{"compound": "the Wulff shape of cubic (fluorite, Fm-3m) CeO2", "system": "bare, built from the faces (100), (110), (111)", "method": "r2SCAN+rVV10", "remark": "not checked against measurements", "area share of the (111) faces [%]": 100, "area share of the (100) faces [%]": 0.0, "area share of the (110) faces [%]": 0.0}
{"compound": "gas-phase reaction BiMe3 → BiMe2 + Me", "method": "PBE0-D3(BJ)", "remark": "not checked against measurements", "BDE_298 [kJ mol⁻¹]": 211.0, "reaction entropy at 298 K and 1 bar [J/(mol K)]": 158}
{"compound": "OH- and NH-terminated β-Si3N4(0001) (6.0 OH/nm², 6.0 NH/nm²)", "system": "reaction N-H* + Hf(OtBu)4 → N-Hf(OtBu)3* + tBuOH (Hf(OtBu)4 = tetrakis(tert-butoxo)hafnium), supercell area of 1.50 nm²", "method": "optB88-vdW//r2SCAN+rVV10", "remark": "not checked against measurements; the slab has a lower form", "ΔEr for non-interacting reactants going to non-interacting products [eV]": -0.41}
{"compound": "AlN", "system": "substitutional Zn on the Al site (ZnAl), total magnetic moment 1 μB for q = 0 and 0 μB for q = -1", "method": "r²SCAN", "remark": "such values missed their lab check", "luminescence band width at 0 K for capture of an electron by the defect with charge 0 [eV]": 0.47}
{"compound": "V_Si near the SiO2/Si0.75Ge0.25(001) interface (Si0.75Ge0.25 pseudomorphic to Si)", "system": "0.6 angstroms inside the Si0.75Ge0.25 from interface 2, at a site with 2 O and 2 Si bonds", "method": "HSE06", "remark": "one site in one model", "net spin moment of the cell at charge +1 [μ_B]": 1, "shortest distance between neighbouring atoms across the vacancy, O-Si, charge state +1 [Å]": 1.63, "Hirshfeld spin moment of the Si atom carrying the most spin, charge state +1 [μ_B]": 0.53}
{"compound": "the aqueous cleavage of the Si-O bond of Si(CH3)2(OH)-OSiH3 (a cluster model of a low-k organosilicate) by HF with H3O⁺", "system": "3 further explicit waters, etchant at 1 mol/L, its parts already together, direct path with no adduct", "method": "PBE0-D3(BJ)/SMD//B3LYP-D4", "remark": "this method missed its lab check; the change with temperature is unreliable", "lg(k/s⁻¹) per bond from Eyring theory at 80 °C and c(preassociated etchant) = 1 mol/L": -1.5}
{"compound": "V_N defect in the interface region of Si3N4 on Si(001)", "system": "at a depth of 3.2 Å in amorphous Si3N4 from interface 1, 3-fold coordinated by Si", "method": "HSE06", "remark": "one site in one model; a metastable level; the defect moves or rebonds away from this site; this method missed its lab check; includes rebonding", "mass-weighted displacement ΔQ between charge states 0 and -1 [amu^½ Å]": 9.5}
{"compound": "Ge dangling bond backed by two Si and one Ge near the interface of SiO2 on relaxed Si0.25Ge0.75(001)", "system": "1.4 Å into the Si0.25Ge0.75 from interface 1, total charge 0, reaction: Ge• + H2O → Ge-OH + H", "method": "r2SCAN + transition-state theory with a kT/h prefactor", "remark": "one path at one site in one model; the released atom ends up bonded, not free; not checked against measurements", "log₁₀ of the forward reaction rate (s⁻¹) including zero-point energy at 125 °C": -2.8, "log₁₀ of the forward reaction rate (s⁻¹) including zero-point energy at 400 °C": 3.9, "log10 of the ZPE-corrected reverse rate constant in s⁻¹ at 125 °C": 2.0, "log10 of the ZPE-corrected reverse rate constant in s⁻¹ at 400 °C": 6.7}
{"compound": "interstitial Na in organosilicate glass (SiCOH) with a CH3/Si ratio of 2/3", "system": "charge state 0, averaged over the lowest-energy site in each cell", "method": "r²SCAN", "remark": "not checked against measurements; the glass is a bond-switching model; charge or spin leaves the guest in some cells", "dissolution energy relative to bulk Na [eV]": 0.96, "solution energy referenced to the isolated Na atom [eV]": -0.12}
{"compound": "gas-phase addition reaction of MoO2F2 with CH3OH giving MoO(CH3O)(OH)F2", "method": "CCSD(T)//ωB97X-D3(BJ)", "remark": "not checked against measurements; its basis overbinds saddles with such heavy atoms, so the barrier is probably too low", "ΔH‡(298 K) relative to separated reactants on the singlet surface [kJ mol⁻¹]": 49.8}
{"compound": "H-covered GaN(000-1)", "system": "reaction In(CH3)3(g) + H* → In(CH3)2* + CH4(g) (exchange with a surface group; the molecule's C atom bonds to the surface group's H atom, and the rest of the molecule stays on the surface) at a surface N atom, H on three top atoms in four, 1.05 nm² cell", "method": "ωB97M-V//r2SCAN+rVV10", "remark": "not checked against measurements", "activation barrier relative to the adsorbed state [eV]": 1.59, "ΔE‡ measured from the infinitely separated reactants [eV]": -0.28, "ΔE‡_rev (adsorbed products) [eV]": 1.22}
{"compound": "bare molybdenum(110)", "system": "reaction MoO2Br2 → MoOBr2* + O* at a full inhibitor layer of acetylacetone (enol) (bound by Hacac → C5H7O2* + ½ H2; 3.3 per nm²), surface cell area 1.54 nm², p = 10 Pa", "method": "transition-state theory on r2SCAN+rVV10", "remark": "not checked against measurements; from a constrained structure, not a true saddle; the adsorbed precursor is ionized, so this holds only at about one per cell; the product can fall back, so it assumes a further step that takes 1 s; the top may be a constrained point on the way into the layer; with estimated vibrations", "log₁₀ of the net reaction rate per surface site (s⁻¹) at 250 °C, side reactions ignored": 1.4, "log₁₀ of the net reaction rate per surface site (s⁻¹) at 400 °C, side reactions ignored": -1.8, "log₁₀ of the net reaction rate per surface site (s⁻¹) at 550 °C, side reactions ignored": -4.1}
{"compound": "o-HfO2", "space_group": "Pca2_1", "system": "vacancy–vacancy complex (VO–VHf), charge -3, spin 1/2, on the O site with 3 Hf at a mean 2.10 Å, about C1 symmetry, nucleus: O with 4 Hf at 2.07 to 2.25 Å, 5.41 Å from the atom with the most spin", "method": "r2SCAN on HSE06 geometries", "remark": "the electron may be partly the host's own; in a test radical the isotropic part was over 25% off the all-electron value", "isotropic part of the ¹⁷O hyperfine tensor [MHz]": -16.6, "axial component of the ¹⁷O hyperfine tensor, (A∥ − A_iso)/2 [MHz]": -2.07}
{"compound": "O–Rb pair (neutral atoms, isolated)", "system": "for the lowest state found, signed by the polarity of the rubidium end", "method": "scalar-relativistic r2SCAN", "dipole moment μ at an interatomic distance of 0.45 Å [D]": -0.30, "dipole moment μ at an interatomic distance of 0.5 Å [D]": 0.16, "dipole moment μ at an interatomic distance of 0.6 Å [D]": 0.55, "dipole moment μ at an interatomic distance of 0.7 Å [D]": 0.54, "dipole moment μ at an interatomic distance of 0.8 Å [D]": 0.60, "dipole moment μ at an interatomic distance of 0.9 Å [D]": 0.90}
{"compound": "gaseous Ru(acac)3", "system": "10 Pa in 100 Pa of N2, acac: acetylacetonate", "method": "unimolecular rate theory on r2SCAN-D4//PBE0-D3(BJ)", "remark": "the same calculation in ωB97M-V missed its lab check on main-group rates", "log₁₀ k_uni,tot (s⁻¹), upper bound for one-step decomposition at T = 100 °C": -14.5, "log₁₀ k_uni,tot (s⁻¹), upper bound for one-step decomposition at T = 200 °C": -7.6, "log₁₀ k_uni,tot (s⁻¹), upper bound for one-step decomposition at T = 300 °C": -3.1, "log₁₀ k_uni,tot (s⁻¹), upper bound for one-step decomposition at T = 400 °C": 0.1, "temperature giving an upper bound of 0.01 s⁻¹ on the total first-order rate constant for one-step unimolecular decomposition [°C]": 330}
{"compound": "B2 adsorbed on the Si-terminated CoSi2(111) surface", "method": "optB88-vdW//rev-vdW-DF2", "remark": "the same calculation in rev-vdW-DF2 missed its lab check", "ΔE_form (ref. BH3(g) and H2(g)) [eV]": -0.85}